Calculated properties

[scalar-relativistic LDA] free pair of neutral rhodium and antimony atoms, lowest state found, impact parameter b = 0, vs. Ecm (remark: not checked against measurements): internuclear separation at closest approach for E = 1000 eV = 0.710 Å, internuclear separation at closest approach for E = 3000 eV = 0.513 Å